{"compound": "gas-phase reaction NbO(OH)3 → NbO(OH)2 + OH", "method": "PBE0-D3(BJ)", "Nb-O bond length to the leaving ligand in the reactant [Å]": 1.903, "sum of Wiberg-Mayer bond orders to the leaving ligand": 0.92, "relaxed bond force constant k_relaxed for the bond that dissociates [N/m]": 373, "sum of Bader atomic charges over the leaving ligand in the reactant [e]": -0.60, "electronic dissociation energy to unrelaxed fragments [kJ/mol]": 514}
{"compound": "gas-phase reaction NbO(OtBu)3 → NbO(OtBu)2 + OtBu", "method": "PBE0-D3(BJ)", "Nb-O bond length to the leaving ligand in the reactant [Å]": 1.889, "sum of Wiberg-Mayer bond orders to the leaving ligand": 0.93, "relaxed bond force constant k_relaxed for the bond that dissociates [N/m]": 374, "sum of Bader atomic charges over the leaving ligand in the reactant [e]": -0.58, "electronic dissociation energy to unrelaxed fragments [kJ/mol]": 479}
{"compound": "gas-phase reaction NbCl4(OtBu) → NbCl4 + OtBu", "method": "PBE0-D3(BJ)", "Nb-O bond length to the leaving ligand in the reactant [Å]": 1.782, "sum of Wiberg-Mayer bond orders to the leaving ligand": 1.29, "relaxed bond force constant k_relaxed for the bond that dissociates [N/m]": 514, "sum of Bader atomic charges over the leaving ligand in the reactant [e]": -0.36, "electronic dissociation energy to unrelaxed fragments [kJ/mol]": 473}
{"compound": "gas-phase reaction NbF4(OtBu) → NbF4 + OtBu", "method": "PBE0-D3(BJ)", "Nb-O bond length to the leaving ligand in the reactant [Å]": 1.806, "sum of Wiberg-Mayer bond orders to the leaving ligand": 1.19, "relaxed bond force constant k_relaxed for the bond that dissociates [N/m]": 463, "sum of Bader atomic charges over the leaving ligand in the reactant [e]": -0.43, "electronic dissociation energy to unrelaxed fragments [kJ/mol]": 493}